[r2SCAN+rVV10] brookite TiO2 with 2 Te for Ti in 8 formula units, one quasi-random cell, stress-free, space group Pc (remark: not checked against measurements; the brookite cell's phonons weren't tested): mean bond length of Te = 2.056 Å, effective coordination number of Te = 4.9, mean bond length of Ti = 1.948 Å, effective coordination number of Ti = 5.5